At the r2SCAN+rVV10 level, In2Ge3Sb2 (P3, #143) shows a volumetric mass density of 5.63 g/cc, a signed distance to the hull of all other phases (positive above) of 107 meV/atom, an atomization energy per atom of 3.30 eV atom⁻¹ and a N(E_F) of 0.09 per eV per atom.

At the r2SCAN+rVV10 level, PZT 50/50 (Pb2ZrTiO6) (P4mm, #99) shows a volumetric mass density of 7.94 g/cc and an atomization energy per atom of 6.10 eV atom⁻¹.